Simulation summary

According to SCAN, cubic Sc-Nb-Co compound ScNbCo4 [#216] (+2% biaxial strain in the (110) plane) has a density of electronic states g(E) within roughly 0.2 eV on either side of the Fermi level of 1.276 states/eV per atom. According to DFT-HSE06, rhombohedral In2Al3As3Bi2 [#160] (on the lattice of In2Al3As3Sb2) has a density of electronic states g(E) within roughly 0.2 eV on either side of the Fermi level of 0.041 states/eV per atom.